First-principles data

ScTaO₄ (scandium tantalate) (Cmc2₁), pressure: 15 GPa by r2SCAN => mean electron mass 1.72 electron masses
ordered PbZr₀.₅Ti₀.₅O₃ (P4/mmm) by PBE (remark: doubtful) => mean electron mass 0.80 electron masses
PbZrO₃ (lead zirconate) (Amm2), under biaxial strain of +2% in the (001) plane by PBE => mean electron mass 0.36 electron masses
ScTeCl, isolated sheet, uniaxial strain of +2% parallel to the shortest primitive vector, no Poisson relaxation by r2SCAN => mean electron mass 0.88 electron masses
ordered Ge₁.₅Si₁.₅N₄ (Pm), -3% biaxial strain in (001), no Poisson relaxation by PBEsol (remark: doubtful) => mean electron mass 0.46 electron masses
WO₃ (tungsten trioxide) (Pbca), uniaxially strained by +1% along [001] by PBE => mean electron mass 0.39 electron masses [measured: unstrained WO3 (P21/c): electron mass 0.9 m_e (298 K, approximate value)]
glaserite-type K₁.₅Na₀.₅CrO₄, uniaxially strained by +3% along [0001] by PBEsol (remark: doubtful) => mean electron mass 4.88 electron masses
Ga₂Al₂SnO₈ (C2/m) by PBEsol => mean electron mass 0.32 electron masses
Ba2ZrSnO6 (P4/mmm) by PBE+U => mean electron mass 0.39 electron masses
MgCdZn2O4 (Amm2), -0.75% uniaxial strain along [010] by PBE+D4 => mean electron mass 0.17 electron masses
LiAgNb₂O₆ (R3) by PBE => mean electron mass 2.00 electron masses
BaY₂HfO₆ (R32) by PBEsol => mean electron mass 0.48 electron masses
InGa₂Al₃N₆ (Cm), pressure: 16 GPa by LDA => mean electron mass 0.28 electron masses
Ba₃CdP₂O (P4/mmm) by PBEsol+U => mean electron mass 0.42 electron masses
BaSrHfSnO₆ (P4/n) by LAK => mean electron mass 0.39 electron masses
perovskite MgGeO3 (Pnma) by PBE+D3 => mean electron mass 0.35 electron masses
ordered CdW₀.₅Mo₀.₅O₄ (P2), uniaxially strained by -2.4% along [001] by PBE+rVV10L => mean electron mass 1.82 electron masses
ordered Si₀.₅Ge₂.₅N₄ (Pm), uniaxially strained by +0.75% along [001] by mBJ => mean electron mass 0.33 electron masses
Mg3Hf2O7 (Cmc21) by vdW-DF-C09 => mean electron mass 0.41 electron masses
La₂Y₂Lu₂O₉ (P3m1), uniaxially strained by -2.4% along [0001] by PBE (remark: doubtful) => mean electron mass 1.49 electron masses
2H-WSSe, +2% biaxial strain in (0001), no Poisson relaxation by GFN1-xTB (tight binding) => mean electron mass 0.61 electron masses
Ag₃SCl (R3) by vdW-DF-cx => mean electron mass 0.23 electron masses
LiCuS (F-43m) by r2SCAN+D3(BJ) => mean electron mass 0.25 electron masses
Rb2Au2Zr2PN3 (Fmm2) by vdW-DF-cx => mean electron mass 0.31 electron masses